DFT results

| Compound | Symmetry | Case | measured | Method | Remark | Result |
|---|---|---|---|---|---|---|
| BaPb2Ti3O9 | P3m1 | - | - | PBE | doubtful | mean electron effective mass 1.44 electron masses |
| zinc-blende TaC(110) surface | - | slab thickness = 15.3 Å | TaC (phase not stated): mean surface energy 1.29 J/m² (1373 K) | LDA | doubtful: it includes the strain energy of another functional's geometry | surface energy 2.58 J/m² |
| NbSnS3Se | Cm | 2D slab, 2L | - | optB88-vdW | - | density of states within about 0.2 eV of the Fermi level 0.194 states/eV per atom |
| CuPt-ordered InGaP2 | R3m | - | - | PBE | - | lattice constant a 4.053 Å; lattice constant c 19.93 Å; density 4.331 g/cm³; mean distance to the nearest neighbour 2.434 Å; shortest distance between two atoms 2.378 Å |